First-principles data

Calculations on KTlWSe4 (P21/m) with r2SCAN+rVV10 yield a number of 3p electrons per potassium atom in filled states of 6.0, an occupied K 3p band center relative to the valence band maximum of -13.25 eV, a number of 6s electrons per thallium atom in filled states of 1.9, an occupied Tl 6s band center relative to the valence band maximum of -4.25 eV, a number of 6p electrons per thallium atom in filled states of 0.9 and a number of 5d electrons per tungsten atom in filled states of 4.7.
Calculations on Mg2ZrZn intermetallic (Pmmm) with r2SCAN yield a number of 4d electrons per zirconium atom in filled states of 3.9, a band center ε_4d − EF of occupied Zr states of -1.30 eV, a number of 3d electrons per zinc atom in filled states of 10 and a band center ε_3d − EF of occupied Zn states of -6.98 eV.
Calculations on Ti2Nb2Ni2C (titanium niobium nickel carbide) (I-4m2) with r2SCAN yield a number of 2p electrons per carbon atom in filled states of 3.3 and a band center ε_2p − EF of occupied C states of -3.91 eV.
Calculations on Ba2BN2F (Pnma) with r2SCAN yield a number of 2p electrons per fluorine atom in filled states of 5.7 and an occupied F 2p band center relative to the valence band maximum of -4.77 eV.
With r2SCAN, we obtain for Ca8In2SiN4 (Ibam) a number of 2p electrons per nitrogen atom in filled states of 4.8 and an occupied N 2p band center relative to the valence band maximum of -3.56 eV.
Calculations on YZrFe6B4 (yttrium zirconium iron boride) (Pmmm) with r2SCAN yield a number of 2p electrons per boron atom in filled states of 2.7 and a band center ε_2p − EF of occupied B states of -3.91 eV.
Calculations on Nb2MnNi9 intermetallic (P4/mmm) with r2SCAN yield a number of 4d electrons per niobium atom in filled states of 4.4, a band center ε_4d − EF of occupied Nb states of -3.99 eV, a number of 3d electrons per manganese atom in filled states of 5.6, a band center ε_3d − EF of occupied Mn states of -3.16 eV, a number of 3d electrons per nickel atom in filled states of 8.8 and a band center ε_3d − EF of occupied Ni states of -2.62 eV.
Calculations on Y2Cu6Zn intermetallic (P-3m1) with r2SCAN yield a number of 4d electrons per yttrium atom in filled states of 2.4, a band center ε_4d − EF of occupied Y states of -2.40 eV, a number of 3d electrons per copper atom in filled states of 9.7, a band center ε_3d − EF of occupied Cu states of -3.12 eV, a number of 3d electrons per zinc atom in filled states of 9.9 and a band center ε_3d − EF of occupied Zn states of -7.25 eV.
Calculations on Ra2Mn2OSe2F2 (I4/mmm) with r2SCAN yield a number of 3d electrons per manganese atom in filled states of 5.3, an occupied Mn 3d band center relative to the valence band maximum of -3.10 eV, a number of 2p electrons per oxygen atom in filled states of 5.2, an occupied O 2p band center relative to the valence band maximum of -4.03 eV, a number of 4p electrons per selenium atom in filled states of 5.3 and an occupied Se 4p band center relative to the valence band maximum of -2.81 eV.
With r2SCAN, we obtain for Zr2Ni4InAl intermetallic (P-3m1) a number of 4d electrons per zirconium atom in filled states of 3.1, a band center ε_4d − EF of occupied Zr states of -2.32 eV, a number of 3d electrons per nickel atom in filled states of 8.8, a band center ε_3d − EF of occupied Ni states of -1.97 eV, a number of 5s electrons per indium atom in filled states of 1.2 and a band center ε_5s − EF of occupied In states of -6.53 eV.
With r2SCAN, we obtain for Zr4NiN2 (zirconium nickel nitride) (Cmcm) a number of 4d electrons per zirconium atom in filled states of 2.8, a band center ε_4d − EF of occupied Zr states of -2.52 eV, a number of 3d electrons per nickel atom in filled states of 8.8, a band center ε_3d − EF of occupied Ni states of -2.40 eV, a number of 2p electrons per nitrogen atom in filled states of 4.1 and a band center ε_2p − EF of occupied N states of -4.83 eV.
With r2SCAN, we obtain for Ho3Co2Ge3 (holmium cobalt germanide) (Cmcm) a number of 5d electrons per holmium atom in filled states of 2.2, a band center ε_5d − EF of occupied Ho states of -2.47 eV, a number of 3d electrons per cobalt atom in filled states of 7.9, a band center ε_3d − EF of occupied Co states of -1.93 eV, a number of 4s electrons per germanium atom in filled states of 1.3 and a band center ε_4s − EF of occupied Ge states of -8.92 eV.
With r2SCAN, we obtain for SrLaPd2 intermetallic (P21/m) a number of 5d electrons per lanthanum atom in filled states of 2.1, a band center ε_5d − EF of occupied La states of -2.37 eV, a number of 4f electrons per lanthanum atom in filled states of 0.2, a band center ε_4f − EF of occupied La states of -2.47 eV, a number of 4d electrons per palladium atom in filled states of 9.4 and a band center ε_4d − EF of occupied Pd states of -3.13 eV.
With r2SCAN, we obtain for YMg6Ni6 intermetallic (Immm) a number of 4d electrons per yttrium atom in filled states of 2.6, a band center ε_4d − EF of occupied Y states of -2.02 eV, a number of 3d electrons per nickel atom in filled states of 9.0 and a band center ε_3d − EF of occupied Ni states of -1.58 eV.
Calculations on Ni2PtF8 (nickel platinum fluoride) (C2/m) with r2SCAN+U yield a number of 3d electrons per nickel atom in filled states of 8.1, an occupied Ni 3d band center relative to the valence band maximum of -2.18 eV, a number of 5d electrons per platinum atom in filled states of 7.4, an occupied Pt 5d band center relative to the valence band maximum of -3.16 eV, a number of 2p electrons per fluorine atom in filled states of 5.6 and an occupied F 2p band center relative to the valence band maximum of -3.48 eV.
With r2SCAN, we obtain for La2CeSi2 (lanthanum cerium silicide) (P4/mbm) a number of 5d electrons per lanthanum atom in filled states of 2.2, a band center ε_5d − EF of occupied La states of -1.62 eV, a number of 4f electrons per lanthanum atom in filled states of 0.1, a band center ε_4f − EF of occupied La states of -1.18 eV, a number of 5d electrons per cerium atom in filled states of 2.2 and a band center ε_5d − EF of occupied Ce states of -1.42 eV.